Calculations on SnGe₅Si₂ (Pmm2, orthorhombic) with DFT-LDA yield a density of states within about 0.2 eV of the Fermi energy of 0.016 states/eV per atom.